According to DD-PBE0 on HSE06 geometries, N_{i}–As_{Si} in silicon-I (charge +1, spin 1/2, about C1 symmetry, nucleus: Si with 1 N at 1.74 Å and 3 Si at 2.29 to 2.63 Å, with the most spin) (remark: this charge is never the stable one) has a net spin on the atom (in its Voronoi cell) of 0.377 electrons.